clean (0001) surface of ruthenium, hexanethiol adsorbed, cell footprint 1.01 nm²
functional: r2SCAN+rVV10
nearest-neighbour distance from the molecule's S to surface Ru: 2.30 Å
q_Bader of the adsorbed molecule: -0.03 e